Calculated properties

DFT-r2SCAN predicts that V migration by the interstitial mechanism in Si2N2O [Cmc21] (path: the lowest for long-range travel along one line, charge +2) (remark: not checked against measurements) has a diffusion barrier of 0.70 eV.
DFT-r2SCAN gives an O atom (bonded to 1 In, 2 Ga and 1 Zn; 3.57 Å from the defect) at an O vacancy with one H 2.5 Å away (charge -1; as H on metal; the missing O was bonded to 2 In, 1 Ga and 1 Zn; the metals nearest to the vacant site are In at 1.8 Å, In at 1.9 Å, Ga at 2.3 Å, Zn at 2.5 Å and Zn at 3.7 Å) in a-In–Ga–Zn–O with cation ratio In:Ga:Zn = 1:3:2 (remark: such values missed their lab check; a learned potential made the glass; metals trap two of the electrons, and in HSE06 such forms are almost never as stable as charge +1; the sign means little, as η is near 1) a C_Q(¹⁷O) of 2.21 MHz and a η_Q of 0.96.
r2SCAN+rVV10 gives a Cl atom (bonded to Mo, and to Hf of the surface; Cl-Mo 2.69 Å, Cl-surface Hf 2.54 Å) of intact adsorbed MoOCl4 on bare monoclinic-phase HfO2 (-111) substrate (θ = 0.76 nm⁻²) a height above the topmost non-hydrogen atom of the adsorbate-free surface of 1.6 angstrom.
DFT-r2SCAN gives a substitutional Sc impurity at the Si site (ScSi) in NbSi2 [P6222] (remark: not checked against measurements) a solution energy of Sc relative to bulk Sc and bulk Si of 1.25 eV.
ωB97M-V//ωB97X-D3(BJ) predicts that the vapor-phase conversion of NbI5 and Al(CH3)2Cl into NbClI4 and Al(CH3)2I by exchange of ligands (remark: not checked against measurements) has a ΔH_r(T = 298 K) of 0.5 kJ/mol, a reaction Gibbs free energy (T = 100 °C, p = 1 bar) of -2.7 kJ/mol, a reaction Gibbs free energy (T = 200 °C, p = 1 bar) of -3.9 kJ/mol, a reaction Gibbs free energy (T = 300 °C, p = 1 bar) of -5.2 kJ/mol and a reaction Gibbs free energy (T = 400 °C, p = 1 bar) of -6.6 kJ/mol.
ωB97X-D3(BJ) predicts that the insertion reaction Ta(CH3)3Cl2 + SiCl2 → Ta(SiCl3)(CH3)3Cl in the gas phase has a partial charge on the product's tantalum atom (Hirshfeld scheme) of 0.65 e and a partial charge on the product's silicon atom (Hirshfeld scheme) of 0.18 e.
ωB97X-D3(BJ) gives the gas-phase reaction Ru(dmpd)2 + Si(OH)(NH2)3 → Ru(OSi(NH2)3)(dmpd) + Hdmpd (second reactant: a molecular model of a silanol on nitride; surface modeled: silicon nitride; Hdmpd: 2,4-dimethyl-1,3-pentadiene, dmpd: 2,4-dimethylpentadienyl) a molar activation entropy from infinitely separated reactants along the singlet reaction path at 1 bar and 298 K of -191.2 J/(mol K) and a ZPE contribution to ΔH‡ relative to the separated reactants on the singlet surface of -9.4 kJ/mol.
HSE06 ΔSCF on r2SCAN geometries predicts that an In atom (with a share of the trapped electrons; neighbours O at 2.18, 2.18 and 2.21 Å; nearest metal Zn at 2.76 Å; 2.22 Å from the defect) at an O vacancy (charge 0; the missing O was bonded to 1 In and 3 Zn; nearest metals Zn at 1.9 Å, In at 2.2 Å, Zn at 2.3 Å, Zn at 2.3 Å and In at 3.3 Å) in In-Zn-O in the amorphous phase (In:Zn at. ratio 2:1) (remark: not checked against measurements; a learned potential made the glass; includes a lasting rearrangement of the glass) has an In 3d XPS binding energy shift vs. the mean over In atoms in the defect-free film of -0.07 eV.
r2SCAN+rVV10//rev-vdW-DF2 predicts that Ru(acac)3(ads) → Ru(CH3C(O)CHC(CH2)O)(acac)2(ads) + H(ads) on NH-precovered Ru(10-15) (5.9 NH/nm²) (1.69 nm² cell, acac: acetylacetonate) (remark: the same calculation in rev-vdW-DF2 missed its lab check on clean surfaces' barriers; the layer rearranges into a higher form than its reference, and a lower one may exist; the search may have missed a lower arrangement of the layer) has an activation energy from the adsorbed reactant of 0.43 eV, a transition-state energy relative to the gas-phase reactant of -2.69 eV and a difference in gas-referenced transition-state energy between the covered and clean surfaces (covered − clean) of 3.29 eV.
PBE0-D3(BJ)//ωB97X-D3(BJ) gives gaseous Cr(CO)4(OH2) (name: aquatetracarbonylchromium) (remark: not checked against measurements) an EA_ad of 1.29 eV and a VDE of the anion of 1.86 eV.
HISS gives O vacancy with 2 added H atoms near the amorphous Al2O3/amorphous SiO2 interface (5.2 Å into the a-Al2O3 from interface 1) (remark: one site in one model; a metastable level in HSE06; the passivant doesn't stay bonded at the defect; includes a wider rearrangement of the stack; an unsure charge correction; the same calculation in HSE06 missed its lab check) a thermodynamic transition level ε(+4/+3) relative to the valence band maximum of amorphous Al2O3 of 4.86 eV.
LC-ωPBE-D3(BJ)/SMD//B3LYP-D4 gives Hf-O bond breaking by H3PO4(aq) in HfO2 modeled as a Hf(OH)2F-OHf(OH)3 cluster (3 extra explicit H2O, [etchant] = 1 M, incoming ligand coordinates to the metal first) (remark: this method missed its lab check; the metal has fewer neighbors than in many solids, so may react far more easily than its film; the metal may hold too few waters; ωB97M-V's barriers on metals are below measured ones; forms with a further bridge, which can be much lower, were left out) a Δ‡G at 25 °C (greatest increase from the reactants or any preceding local minimum) of 46.6 kJ/mol and a log10 of the Eyring rate constant per bond (s⁻¹) at 25 °C and 1 M etchant of 4.6.
r2SCAN+rVV10 predicts that one triplet O2 molecule in Ga2O3 glass (at one cell's bottleneck, in a ring of 6 Ga and 6 O atoms, centred 1.56 Å from the nearest atom of the undisturbed glass, closest contact O to O 2.32 Å) (remark: not checked against measurements; a learned potential made the glass; bonds of the glass change; the search can miss sites where the gas takes an electron or reacts) has an activation energy of permeability (peak of the lowest-barrier path across the glass, gas-phase reference) of 2.98 eV, an energy barrier for diffusion along the easiest path through the glass (highest point minus lowest-energy site) of 2.41 eV and a ZPE-corrected minus uncorrected permeation barrier of 0.05 eV.
r2SCAN+rVV10 gives the reaction SiHCl2* → SiHCl* + Cl* (decomposition of an adsorbed fragment; the group's Cl moves to a surface Si atom that is three or more bonds from its site, and its Si atom bonds to a surface Si atom that is two bonds from its site) at the two atoms of one dimer (Si-SiHCl2 and Si-H) on otherwise clean Si0.5Ge0.5(001)-2×1, strained to the lattice of Si (−2.0%) (2.36 nm² cell) (remark: a state with two lone dangling bonds may have a lower, spin-polarized form; one random arrangement of the alloy) a d(Cl-Si) of the new bond, product of 2.08 angstrom and a Si-Si internuclear distance across the new bond in the optimized product structure of 2.38 angstrom.
ωB97M-V//ωB97X-D3(BJ) predicts that the gas-phase dissociative ionization e⁻ + NbF5(NCMe) → NbF4(NCMe)⁺ + F + 2 e⁻ (NCMe: acetonitrile) (remark: not checked against measurements) has a thermodynamic threshold (T = 0 K) of 12.14 eV.
r2SCAN ΔSCF gives a Zn atom (neighbours O at 1.94, 1.95, 1.96 and 2.06 Å; nearest metal Ga at 2.98 Å) in a-In–Ga–Zn–O with cation ratio In:Ga:Zn = 1:2:1 (defect-free quenched configuration #7) (remark: not checked against measurements; a learned potential made the glass) a Zn 2p XPS binding energy shift vs. the mean over Zn atoms in the defect-free film of -0.12 eV.
r2SCAN+rVV10 predicts that a surface O atom (bonded to 2 H and Al; donating 2 H bonds to O; 0.3 Å below the adsorbate-free surface's top heavy atom) beside intact adsorbed acetylacetone (enol) on hydroxyl-terminated alpha-Al2O3(0001) with 5.1 terminal and 5.1 bridging OH groups per square nanometer (θ = 0.73 nm⁻²) (remark: a bond of the surface opens) has a minimum O–H bond length of 0.97 angstrom, a length of the longest oxygen–hydrogen bond of 1.01 angstrom, a bond distance R(O–Al) of 1.93 angstrom and a H···O length of the shortest donated hydrogen bond of 1.60 angstrom.
ωB97M-V//ωB97X-D3(BJ) gives the gas-phase ligand exchange via proton transfer RhCl(PF3)2 + (CH3)2NNH2 → Rh(CH3N(CH3)NH)(PF3)2 + HCl (remark: this method missed its lab check on activation energies; the saddle lies below the separated products) an enthalpic barrier at 298 K from infinitely separated reactants along the singlet reaction path of -49.5 kJ/mol.
ωB97X-D3(BJ) gives the IrCl3 + HCOOH → Ir(HCOO)Cl2 + HCl protolysis transition state in the gas phase (S = 1 pathway) a breaking Ir–Cl bond length of 2.47 angstrom, a Mayer bond index of the breaking Ir···Cl bond of 0.43, a breaking H–O bond length of 1.80 angstrom, a Mayer bond index of the breaking H···O bond of 0.07, a r_Ir–O (forming bond) of 2.04 angstrom and a Mayer's bond order for the nascent iridium-oxygen bond of 0.73.
LAK on r2SCAN geometries predicts that an In atom (with a share of the trapped electrons; neighbours O at 2.08, 2.12, 2.19, 2.20 and 2.34 Å; nearest metal Ga at 3.07 Å; 2.19 Å from the defect) at an O vacancy with one H 4.4 Å away (charge -1; as H on metal; the missing O was bonded to 3 In; the metals nearest to the vacant site are In at 1.5 Å, In at 2.2 Å, Ga at 2.5 Å, In at 2.7 Å and In at 3.5 Å) in a-In–Ga–Zn–O with cation ratio In:Ga:Zn = 3:1:2 (remark: such values missed their lab check, which had only other elements; a learned potential made the glass; it may ionize in a larger cell; metals trap two of the electrons, and in HSE06 such forms are almost never as stable as charge +1; includes a lasting rearrangement of the glass) has a ¹¹⁵In nuclear quadrupole coupling constant (C_Q) of -275 MHz and a η_Q of 0.40.
DFT-r2SCAN predicts that a Zn atom (with a share of the trapped electrons; neighbours O at 1.95, 1.96 and 2.34 Å; nearest metal In at 2.53 Å; 0.93 Å from the defect) at an O vacancy with one H 2.9 Å away (charge -1; as H on metal; the missing O was bonded to 2 In and 2 Ga; the metals nearest to the vacant site are Zn at 0.9 Å, In at 2.2 Å, In at 2.4 Å, Ga at 2.6 Å and Zn at 3.4 Å) in a-In–Ga–Zn–O with cation ratio In:Ga:Zn = 2:3:1 (remark: a learned potential made the glass; metals trap two of the electrons, and in HSE06 such forms are almost never as stable as charge +1) has a change in s-orbital occupation in the atomic sphere relative to the same atom in the defect-free structure of 0.14.
LAK on r2SCAN geometries gives the 4H polytype of SiC (P6₃mc) in which indium occupies 0.781% of the carbon sites (3.8×10²⁰ dopants per cm³) (neutral dopant in a periodic supercell, hexagonal site with 4 Si neighbors, undoped r2SCAN lattice parameters, 3m site symmetry, without SOC) (remark: not checked against measurements; another form is close in energy, and other methods may prefer it; one dopant per cell can't show mixed charge states) a number of itinerant carriers in the host bands per dopant of 0.00.
DFT-r2SCAN gives polar orthorhombic Hf0.5Zr0.5O2 (space group 29) with cation-site Sc at 12.5% and compensating O vacancies on 3.12% of the O sublattice (polar-phase (001) in-plane lattice, ε_∥ = +2%, this phase in its lowest-energy epitaxial orientation, single quasirandom Hf14Zr14Sc4O62 supercell) (remark: not checked against measurements) a shortest pseudocubic lattice parameter of 5.003 angstrom, an intermediate axis length of the pseudocubic unit cell of 5.155 angstrom and a largest of the three pseudocubic cell lengths of 5.339 angstrom.
DD-PBE0 on HSE06 geometries predicts that the Cl interstitial (Cl_i) in diamond cubic Si [Fd-3m] (charge 0, spin 1/2, about C2 symmetry, nucleus: Si with 4 Si at 2.35 to 2.36 Å, 3.25 Å from the atom with the most spin, mean of 2 alike) (remark: the cell is far too small for this state; sensitive to the k-mesh) has an atomic spin population (Voronoi partitioning) of 0.011 electrons.
ωB97M-V//r2SCAN+rVV10 gives the reaction O-Ti(OiPr)3* + H2O → O-Ti(OH)(OiPr)2* + iPrOH (co-reactant's ligand exchange; following O-H* + Ti(OiPr)4 → O-Ti(OiPr)3* + iPrOH; the grafted Ti is bonded to two O and one OH of the surface) on a-Ta2O5 surface, OH coverage 4.7 nm⁻² (1.27 nm² supercell) (remark: r2SCAN+rVV10 missed its lab check on barriers; one patch of a glass that a learned potential made; the barrier may be largely the molecule's release from another site; the path ends above the lowest product, and the step's own rise may be far lower) a maximum uphill energy along the full pathway through desorption, from any state to any later one of 1.86 eV.
DFT-r2SCAN predicts that an In atom (bonded to 6 O; 2.96 Å from the defect) at an O vacancy holding one H (charge -1; as H on metal; the missing O was bonded to 1 In, 1 Ga and 1 Zn; nearest metals Zn at 1.5 Å, Ga at 1.8 Å, In at 2.0 Å, Ga at 2.7 Å and Zn at 3.5 Å) in a-In–Ga–Zn–O with cation ratio In:Ga:Zn = 2:1:1 (remark: not checked against measurements; a learned potential made the glass; the structure isn't a minimum in HSE06; it may ionize in a larger cell; metals trap two of the electrons, and in HSE06 such forms are almost never as stable as charge +1; without the cell's charged background, about 0.2 eV higher per unit of positive charge; with the core hole its sign may differ) has an In 1s binding energy shift in the initial-state approximation, relative to the In mean in the pristine film of -0.70 eV and an In 1s binding energy shift without final-state effects, relative to the same atom in the absence of the defect of -0.10 eV.
DFT-r2SCAN gives MgF2 [P42/mnm] (rutile-type, (010)[001] shear, all other stress components relaxed) a volume strain ε_V under 38.5% applied shear strain of 1.0 %, a volume strain ε_V under 40.2% applied shear strain of 1.3 % and a volume strain ε_V under 42% applied shear strain of 2.0 %.
ωB97M-V/SMD//B3LYP-D4 gives the aqueous oxidation of the Ga-P bond of Ga(OH)2(H2O)-PH2 (a cluster model of GaP) by H2O2 (2 further explicit waters, etchant at 1 mol/L, multistep oxidation) (remark: this method missed its lab check; probably too high, as this functional overestimates saddles with a long O-O bond; the metal has fewer neighbors than in many solids, so may react far more easily than its film; the metal may hold too few waters; ωB97M-V's barriers on metals are below measured ones) a Δ‡G at 25 °C (greatest increase from the reactants or any preceding local minimum) of 94.4 kJ/mol and a log10 of the Eyring rate constant per bond (s⁻¹) at 25 °C and 1 M etchant of -3.7.
r2SCAN+rVV10 predicts that the etch step (*C)2SiF2 + HF(g) → (*C)SiF3 + *CH (HF breaking the Si-C back bond; once the site has reacted with 1 HF) on 4H-SiC(0001), with one H on each top Si atom (0.98 nm² cell) (remark: on the hexagonally stacked one of this polytype's two terraces; other bonds change too) has a calculated bandgap of the thin slab with surface states in the adsorbed-product configuration of 2.81 eV.
PBEsol on r2SCAN geometries gives an added Hf atom in a-Ta75Si25 (initial guess: largest voids, structure relaxed, mean across sites) (remark: not checked against measurements; a learned potential made the glass) an incorporation energy with respect to bulk Hf of 1.62 eV.
r2SCAN on HSE06 geometries predicts that the H–S complex (H_i–S_C) in C [Fd-3m] (charge 0, spin 1/2, about Cs symmetry, nucleus: H with 1 S at 1.28 Å, part of the defect, 1.28 Å from the atom with the most spin) has an isotropic component of the ¹H hyperfine tensor of -4.92 MHz, a ¹H anisotropic hyperfine constant b (A∥ = a + 2b) of 5.22 MHz and an atomic spin population (Voronoi partitioning) of 0.015 electrons.
r2SCAN+rVV10 gives the reaction Si-H + H2 → Si-H + H2 of one molecule with one Si-H bond in Si-rich a-SiN:H with 13 at.% H (Si52N56H16 model) (at one 1.46 Å bond picked as typical, with the attacked Si bonded to 1 H, 2 N and 1 Si, and the leaving H to 1 Si, with the molecule beside it, before it reacts) (remark: the glass is a bond-switching model) a d(Si–H) between the attacked and leaving atoms of 1.46 angstrom, a distance between the attacked Si and the attacking H of the molecule of 3.24 angstrom, an interatomic distance between the reacting molecule's attacking H and the migrating H of 0.75 angstrom and a distance between the leaving H and the transferred H of 2.98 angstrom.